DFT results

ZnGaInO₄ [P2/m], Se_O defect, ordered cations, at the O site with nearest neighbours 1 Ga + 3 In (d_avg = 2.15 Å), spin moment 0 μB in the +4 charge state and 1 μB in the +3 charge state; r2SCAN + one-dimensional multiphonon theory with HSE06 coupling (remark: it has rearranged away from the named sites; one charge is never the lowest (negative U); an unsure charge correction; the carrier changes its orbital on the way; from an extrapolated curve; other routes probably dominate; such values missed their lab check badly, and real capture can be far faster); electron-capture cross section of the +4 charge state at 300 K, direct multiphonon process 1.7e-15 cm²
β-Si₃N₄, Os_Si defect, spin magnetic moments of 1 and 0 μB in charge states -1 and -2, respectively, metastable in charge state -2; HISS + one-dimensional multiphonon theory with HSE06 coupling (remark: one charge is never the lowest (negative U); a lower electronic state was found; depends on where the coupling is taken; such values missed their lab check badly, and real capture can be far faster); electron-capture cross section of the -1 charge state at 300 K, direct multiphonon process 9.3e-19 cm²
monoclinic HfO₂, C_O defect, O sublattice position coordinated by 4 Hf atoms, mean separation 2.20 Å, total spin magnetization 1 μB (charge state -1), 0 μB (charge state -2); HSE06 + one-dimensional multiphonon theory (remark: one charge is never the lowest (negative U); such values missed their lab check badly, and real capture can be far faster); electron-capture cross section of the -1 charge state at 300 K, direct multiphonon process 1.6e-24 cm²; electron-capture cross section of the -1 charge state at 450 K, direct multiphonon process 5.1e-23 cm²; direct multiphonon rate coefficient for electron capture at T = 300 K into the defect with initial charge q = -1 1.5e-17 cm³/s
monoclinic Ga₂O₃, Nᵢ defect, spin magnetic moments of 2 and 1 μB in charge states +1 and 0, respectively, metastable in charge state +1; HISS + one-dimensional multiphonon theory with HSE06 coupling (remark: other routes probably dominate; depends on where the coupling is taken; such values missed their lab check badly, and real capture can be far faster); electron-capture cross section of the +1 charge state at 300 K, direct multiphonon process 1.4e-16 cm²
alpha-GaN, V_N defect, overall spin moment 1 μB when the defect charge is +2, 0 μB when it is +1; DD-r2SCAN + one-dimensional multiphonon theory with HSE06 coupling (remark: one charge is never the lowest (negative U); other routes probably dominate; such values missed their lab check badly, and real capture can be far faster); electron-capture cross section of the +2 charge state at 300 K, direct multiphonon process 3.4e-24 cm²
bixbyite In₂O₃, V_In defect, In sublattice position coordinated by 6 O atoms, mean separation 2.19 Å, total spin magnetization 1 μB (charge state 0), 0 μB (charge state -1); HISS + one-dimensional multiphonon theory with HSE06 coupling (remark: one charge is never the lowest (negative U); the host also self-traps holes; other routes probably dominate; such values missed their lab check badly, and real capture can be far faster); direct NMP hole capture cross section, 300 K, charge state -1 1.8e-16 cm²
4H-SiC [P63mc], Au on Si's site, on the hexagonal site of Si, net spin 1 μB at charge -2 and 0 μB at charge -3; r2SCAN + one-dimensional multiphonon theory with HSE06 coupling (remark: such values missed their lab check badly, and real capture can be far faster); electron-capture cross section of the -2 charge state at 300 K, direct multiphonon process 5.2e-19 cm²
α-Al₂O₃ [R3̄c], Sb_Al defect, spin magnetic moments of 1 and 0 μB in charge states -3 and -4, respectively, metastable in charge state -3; r2SCAN + one-dimensional multiphonon theory with HSE06 coupling (remark: one charge is never the lowest (negative U); an unsure charge correction; the carrier changes its orbital on the way; the repulsion is overstated; depends on where the coupling is taken; such values missed their lab check badly, and real capture can be far faster); electron-capture cross section of the -3 charge state at 300 K, direct multiphonon process 6.6e-24 cm²